Computed values

At the GFN1-xTB (tight binding) level, SnSi5 (space group P3m1) (on the lattice of GeSi5) shows a C44 of 25.38 GPa.